First-principles data

trigonal Cd₃S₂Se in P3m1, No. 156
functional: rSCAN
volume per atom: 26.5 Å3/atom

ScGe2NbO8 in I-4, +1% uniaxial strain along [001]
functional: DFT-PBE
remark: doubtful
CBM effective mass: 2.01 m0

Ga2PAs in Pmn21, -1% biaxial strain in the (001) plane
functional: PET-OMat-S (machine-learned potential)
strain-induced change in total energy: 1.611 meV per atom
avg. in-plane stress (+ = tension): -1.177 GPa

cubic AlMo₃ in Fm-3m, No. 225
functional: SevenNet-l3i5 (machine-learned potential)
arithmetic mean of the Voigt and Reuss shear moduli: 34.55 GPa
Hill Young's modulus E_H: 98.57 GPa
C11: 268.2 GPa
C12: 201.6 GPa
C44: 35.40 GPa
ν (Hill average): 0.427

trigonal Sn₇Si₅ in P3m1, No. 156
functional: LAK
D(E) averaged from about 0.4 eV below to about 0.4 eV above E_F: 0.077 states/eV per atom

orthorhombic Ti₂SiGe in Pmmm, No. 47, under biaxial strain of -0.75% in the (001) plane
functional: DFT-PBEsol
remark: doubtful
strain-induced change in total energy: 1.765 meV per atom

GaB2As2Sb in P3m1
functional: DFT-r2SCAN
Debye characteristic temperature from elastic data: 461.0 K

tetragonal Ni₂Pt₇Co₃Fe₂ in P4mm, No. 99
functional: PW91
magnetic moment per atom: 1.06 μ_B/atom